Computed values

r2SCAN gives BaSrHf2O6 (space group Imm2) a theoretical E$_{gap}$ of 4.48 eV.
r²SCAN+U fit to orders gives orthorhombic Cs$_3$Co$_2$O$_5$ (space group P2$_1$2$_1$2$_1$) (transition: Curie) a mean-field Curie temperature from energy mapping of 919 K, a θ$_{CW}$ (fit to energies of magnetic configurations) of -957 K, a magnon bandwidth W from a fit to the energies of magnetic configurations of 123 meV and a spin stiffness D (fit to magnetic orderings) of 1507 meV Å².
r²SCAN+U predicts that tetragonal Fe$_4$F$_{13}$ (space group P-4m2) has a largest site-resolved magnetic moment of 4.10 μB, a μ$_{0M}$ of 0.00 T and a ferromagnetic stabilization energy relative to the lowest competing magnetic order of -84 meV per magnetic atom.
r2SCAN predicts that monoclinic Zr$_2$NiS (space group P2$_1$/m) has a mass per unit volume of 6.94 g cm⁻³, an energy relative to the most stable decomposition products of 107 meV/atom, an energy of cohesion of 5.80 eV per atom and a DOS(E$_F$) of 0.57 per eV per atom.
PBEsol gives orthorhombic ScFeSi (space group Pnma) a mean atomic volume of 14.2 Å³ per atom.
PBEsol+DMFT at 600 K, paramagnetic gives orthorhombic HgVCl$_3$ (space group Cmcm) (double counting: following, kelvin: 600) a DMFT band gap in the paramagnetic phase of 0.0 eV, a largest long-lived local moment along one axis in paramagnetic DMFT of 2.9 μB and a maximum instantaneous local moment along a single axis (DMFT) of 3.07 μB.
r²SCAN+U fit to orders, Monte Carlo predicts that orthorhombic KPdCrF$_6$ (space group Pmmm) has a Néel temperature from energy mapping of 338 K.
r2SCAN gives Co5Pd (space group P-3m1) a magnetic moment of 1.60 Bohr magnetons per atom.
r2SCAN gives Rb2O3(ClO4) (space group Amm2) (remark: the magnetic order is undecided) a magnetic moment of 0.10 Bohr magnetons per atom.
PBE predicts that tetragonal K$_3$CrO$_8$ (space group I-42m) has a magnetic moment of 0.00 Bohr magnetons per atom.
r²SCAN+rVV10 gives monoclinic Na$_2$BeB$_2$O$_5$ (space group C2/c) a magnetic moment of 0.00 Bohr magnetons per atom.
PBE predicts that ilmenite-type calcium tin oxide has a ΔH$_f$ of -2.24 eV per atom.
PBE gives monoclinic LiGd$_2$SbO$_6$ (space group P2$_1$/c) a largest site-resolved magnetic moment of 6.80 μB, a μ$_{0M}$ of 0.00 T and a ferromagnetic stabilization energy relative to the lowest competing magnetic order of -2 meV per magnetic atom.
r²SCAN+U+rVV10 predicts that tetragonal K$_2$MoBr$_2$Cl$_4$ (space group I4/m) has a largest site-resolved magnetic moment of 1.44 μB, a μ$_{0M}$ of 0.00 T and a ferromagnetic stabilization energy relative to the lowest competing magnetic order of -3 meV per magnetic atom.
r2SCAN gives cubic Li$_2$ThPb (space group Fm-3m) a shear modulus μ of 22.6 GPa and a Young's modulus of 59 GPa.
r2SCAN predicts that LiMnB4 (space group P6/mmm) has a shear modulus μ of 111 GPa and a Young's modulus of 263 GPa.